First-principles data

| crystal | space group | system | functional | remark | result |
|---|---|---|---|---|---|
| ordered Hf$_{0.5}$Zr$_{0.5}$O$_{2}$ | Cmmm, orthorhombic | W interstitial ($\mathrm{W_{i}}$) | DFT-HSE06 | a lower state may be missing; a charge may not be stable; this method missed its lab check on levels | 0–0 transition energy for electron capture starting from charge state +5 2.78 eV; relaxation energy for electron capture in charge state +5 1.06 eV; mean phonon energy ħω for electron capture at q = +5 80 meV; lower limit on the Huang–Rhys factor for electron capture by a center of charge +5 13.3; classical activation energy for non-radiative electron capture by a centre of charge +5 0.70 eV; PL peak position for radiative electron capture by the +5 charge state 1.72 eV |
| ordered Sc$_{0.125}$Al$_{0.875}$N | Cm, monoclinic | substitutional Co impurity at the Sc site ($\mathrm{Co_{Sc}}$), an ordered alloy | r2SCAN with HSE06 band edges | this method missed its lab check on levels | ZPL (h⁺ capture at q = -1) 2.69 eV; Franck–Condon relaxation energy on hole trapping by the -1 charge state 0.51 eV; average phonon energy for hole capture in charge state -1 87 meV; Huang–Rhys factor S (lower bound, hole capture, q = -1) 5.9; classical hole capture barrier from the configuration coordinate diagram (initial charge -1) 2.34 eV; emission linewidth at room temperature for hole capture by the -1 charge state 0.51 eV |
| B4C | Cm | Cl on C's site, on the 2a site with 4 B neighbours at a mean 1.56 Å | DFT-HSE06 | - | ZPL (h⁺ capture at q = 0) 2.17 eV; Franck–Condon relaxation energy on hole trapping by the 0 charge state 0.30 eV; average phonon energy for hole capture in charge state 0 74 meV; classical hole capture barrier from the configuration coordinate diagram (initial charge 0) 2.87 eV; E$_{em}$ (radiative h⁺ capture, initial charge 0) 1.86 eV; emission linewidth at room temperature for hole capture by the 0 charge state 0.37 eV |
| Al7BN8 | Cm | C on N's site, an ordered alloy, on the 2a site with 1 B + 3 Al neighbours at a mean 1.83 Å | DD-RSH-CAM | a charge may not be stable; this method missed its lab check on levels | 0–0 transition energy for electron capture starting from charge state 0 3.80 eV; relaxation energy for electron capture in charge state 0 1.15 eV; mean phonon energy ħω for electron capture at q = 0 73 meV; lower limit on the Huang–Rhys factor for electron capture by a center of charge 0 15.7; classical activation energy for non-radiative electron capture by a centre of charge 0 1.53 eV; PL peak position for radiative electron capture by the 0 charge state 2.65 eV |
| quartz (SiO$_{2}$) | P3$_{2}$21, trigonal | substitutional C impurity at the Si site ($\mathrm{C_{Si}}$) | r2SCAN with HSE06 band edges + a polaron self-interaction correction | - | 0–0 transition energy for electron capture starting from charge state +1 5.78 eV; relaxation energy for electron capture in charge state +1 2.75 eV; mean phonon energy ħω for electron capture at q = +1 60 meV; lower limit on the Huang–Rhys factor for electron capture by a center of charge +1 45.8; classical activation energy for non-radiative electron capture by a centre of charge +1 0.83 eV; luminescence band width at room temperature for capture of an electron by the defect with charge +1 1.06 eV |
| 3C-SiC | F-43m | Au on C's site | DD-RSH-CAM | - | ZPL (h⁺ capture at q = +2) 1.42 eV; Franck–Condon relaxation energy on hole trapping by the +2 charge state 0.27 eV; average phonon energy for hole capture in charge state +2 73 meV; classical hole capture barrier from the configuration coordinate diagram (initial charge +2) 1.27 eV; E$_{em}$ (radiative h⁺ capture, initial charge +2) 1.16 eV; emission linewidth at room temperature for hole capture by the +2 charge state 0.35 eV |
| rutile SnO2 | P42/mnm | La on Sn's site | DFT-HSE06 | a lower state may be missing; not checked against measurements | 0–0 transition energy for electron capture starting from charge state 0 2.26 eV; relaxation energy for electron capture in charge state 0 1.30 eV; mean phonon energy ħω for electron capture at q = 0 56 meV; lower limit on the Huang–Rhys factor for electron capture by a center of charge 0 23.0; classical activation energy for non-radiative electron capture by a centre of charge 0 0.18 eV; PL peak position for radiative electron capture by the 0 charge state 0.96 eV |
| cubic In$_{2}$O$_{3}$ | - | substitutional vanadium impurity at the In site, on the 24d site with 6 O neighbours at a mean 2.19 Å | DFT-HSE06 | this method missed its lab check on levels | ZPL (h⁺ capture at q = +1) 1.55 eV; Franck–Condon relaxation energy on hole trapping by the +1 charge state 1.03 eV; average phonon energy for hole capture in charge state +1 66 meV; Huang–Rhys factor S (lower bound, hole capture, q = +1) 15.6; classical hole capture barrier from the configuration coordinate diagram (initial charge +1) 0.07 eV |
| cubic Y$_{2}$O$_{3}$ | Ia-3, cubic | substitutional Pt impurity at the Y site ($\mathrm{Pt_{Y}}$), on the 24d site with 6 O neighbours at a mean 2.28 Å | DFT-HSE06 | a charge may not be stable | 0–0 transition energy for electron capture starting from charge state 0 3.12 eV; relaxation energy for electron capture in charge state 0 1.51 eV; mean phonon energy ħω for electron capture at q = 0 47 meV; classical activation energy for non-radiative electron capture by a centre of charge 0 0.43 eV; PL peak position for radiative electron capture by the 0 charge state 1.61 eV; luminescence band width at room temperature for capture of an electron by the defect with charge 0 0.74 eV |
| α-As$_{2}$Te$_{3}$ | C2/m, monoclinic | substitutional Ru impurity at the As site ($\mathrm{Ru_{As}}$), on the 4i site with 6 Te neighbours at a mean 2.87 Å | DD-RSH-CAM | this method missed its lab check on levels | 0–0 transition energy for electron capture starting from charge state 0 0.37 eV; relaxation energy for electron capture in charge state 0 0.07 eV; PL peak position for radiative electron capture by the 0 charge state 0.30 eV; luminescence band width at room temperature for capture of an electron by the defect with charge 0 0.14 eV |
| α-AlF$_{3}$ | - | Ru interstitial ($\mathrm{Ru_{i}}$) | DFT-HSE06 | a lower state may be missing; the guest may have taken a host atom's site; this method missed its lab check on levels | 0–0 transition energy for electron capture starting from charge state +3 6.97 eV; relaxation energy for electron capture in charge state +3 1.38 eV; PL peak position for radiative electron capture by the +3 charge state 5.59 eV; luminescence band width at room temperature for capture of an electron by the defect with charge +3 0.72 eV |
| Pb2ZrTiO6 | R3m | interstitial Ru | DD-RSH-CAM | a lower state may be missing; this method missed its lab check on levels | ZPL (h⁺ capture at q = +1) 2.56 eV; Franck–Condon relaxation energy on hole trapping by the +1 charge state 0.63 eV; average phonon energy for hole capture in charge state +1 53 meV; Huang–Rhys factor S (lower bound, hole capture, q = +1) 11.8; classical hole capture barrier from the configuration coordinate diagram (initial charge +1) 1.50 eV; E$_{em}$ (radiative h⁺ capture, initial charge +1) 1.94 eV |